{"compound": "rhombohedral MgCdSSe", "space_group": "R3m", "system": "(11-20) surface, d_slab = 4.2 Å", "method": "DFT (PBEsol)", "surface energy γ [J m⁻²]": 0.39}
{"compound": "TiAl4", "space_group": "C2/m", "system": "(001) surface, 10.2 Å film", "method": "DFT (LDA)", "surface energy γ [J m⁻²]": 1.43}
{"compound": "trigonal AlGa₂PAs₂", "space_group": "P3m1", "system": "(11-20) surface, d_slab = 4.0 Å", "method": "PBE+D3(BJ)", "remark": "doubtful: it includes the strain energy of another functional's geometry", "surface energy γ [J m⁻²]": 0.76}
{"compound": "orthorhombic Ni₃Pd₂", "space_group": "Immm", "system": "(001) surface, d_slab = 20.3 Å", "method": "MACE-MPA-0 (machine-learned potential)", "surface energy γ [J m⁻²]": 1.61}
{"compound": "monoclinic Ga₂S₃", "space_group": "Cc", "system": "(010) surface, d_slab = 9.8 Å", "method": "PET-OMAD-S (machine-learned potential)", "surface energy γ [J m⁻²]": 0.48}
{"compound": "tetragonal In₂Te₅", "space_group": "I4/m", "system": "(100) surface, d_slab = 8.0 Å", "method": "PET-OMat-S (machine-learned potential)", "surface energy γ [J m⁻²]": 0.13}
{"compound": "tetragonal AgO₄I", "space_group": "I-42m", "system": "(110) surface, d_slab = 14.7 Å", "method": "DFT (PBEsol)", "remark": "doubtful: it includes the strain energy of another functional's geometry", "surface energy γ [J m⁻²]": 0.07}
{"compound": "monoclinic Mo₅W", "space_group": "P2/m", "system": "(100) surface, d_slab = 10.9 Å", "method": "DFT (PBEsol)", "surface energy γ [J m⁻²]": 3.33}
{"compound": "cubic NiAs₂", "space_group": "Fm-3m", "system": "(111) surface, d_slab = 6.7 Å", "method": "DFT (PBEsol)", "surface energy γ [J m⁻²]": 0.69}
{"compound": "hexagonal AlPdY", "space_group": "P-62m", "system": "(10-10) surface, d_slab = 6.2 Å", "method": "DFT (PBE)", "surface energy γ [J m⁻²]": 1.34}
{"compound": "rhombohedral Bi", "space_group": "R-3m", "system": "(0001) surface, d_slab = 7.8 Å", "experiment": "Bi (phase not stated): mean surface energy 0.55 J/m² (523 K)", "method": "revPBE", "remark": "doubtful: it includes the strain energy of another functional's geometry", "surface energy γ [J m⁻²]": 0.04}
{"compound": "Heusler InCo₂Fe", "system": "(110) surface, d_slab = 4.2 Å", "method": "MACE-MPA-0 (machine-learned potential)", "surface energy γ [J m⁻²]": 1.35}
{"compound": "antifluorite Rb2S", "space_group": "Fm-3m", "system": "(111) surface, 18.1 Å film", "method": "r2SCAN+D3(BJ)", "remark": "doubtful: it includes the strain energy of another functional's geometry", "surface energy γ [J m⁻²]": 0.24}
{"compound": "trigonal MgGeN₂", "space_group": "P3m1", "system": "(11-20) surface, d_slab = 9.6 Å", "method": "DFT (PBEsol)", "surface energy γ [J m⁻²]": 1.18}
{"compound": "monoclinic Ti₂FeS₄", "space_group": "C2/m", "system": "(001) surface, d_slab = 10.0 Å", "method": "PET-OMat-S (machine-learned potential)", "surface energy γ [J m⁻²]": 1.50}
{"compound": "orthorhombic Ga₅P₂As₃", "space_group": "Imm2", "system": "(100) surface, d_slab = 7.9 Å", "method": "DFT (r2SCAN)", "surface energy γ [J m⁻²]": 0.79}
{"compound": "RhPb2", "space_group": "I4/mcm", "system": "(101) surface, 11.0 Å film", "method": "DFT (PBEsol)", "surface energy γ [J m⁻²]": 0.73}
{"compound": "CoAuSe4", "space_group": "P21/c", "system": "(010) surface, 6.0 Å film", "method": "DFT (PBE)", "surface energy γ [J m⁻²]": 0.29}
{"compound": "WC-type MoN", "space_group": "P-6m2", "system": "(11-20) surface, d_slab = 5.7 Å", "method": "SevenNet-l3i5 (machine-learned potential)", "surface energy γ [J m⁻²]": 1.76}
{"compound": "cubic Co", "space_group": "Fm-3m", "system": "(110) surface, d_slab = 9.8 Å", "experiment": "Co (Fm-3m): mean surface energy 1.95 J/m² (solid at melting point)", "method": "DFT (PBE)", "remark": "doubtful", "surface energy γ [J m⁻²]": 2.91}
{"compound": "CdZn4S4Te", "space_group": "R3m", "system": "(11-20) surface, 4.0 Å film", "method": "PET-OMAD-S+D3(BJ) (machine-learned potential)", "surface energy γ [J m⁻²]": 0.53}
{"compound": "BaSrF4", "space_group": "R-3m", "system": "(11-20) surface, 4.3 Å film", "method": "revTPSS", "remark": "doubtful: it includes the strain energy of another functional's geometry", "surface energy γ [J m⁻²]": 0.38}
{"compound": "cubic NbO", "space_group": "Pm-3m", "system": "(110) surface, d_slab = 9.9 Å", "method": "DFT (PBEsol)", "surface energy γ [J m⁻²]": 2.73}
{"compound": "hexagonal LiCl", "space_group": "P6₃mc", "system": "(11-20) surface, d_slab = 13.7 Å", "method": "PBE+D3(BJ)", "remark": "doubtful: it includes the strain energy of another functional's geometry", "surface energy γ [J m⁻²]": 0.37}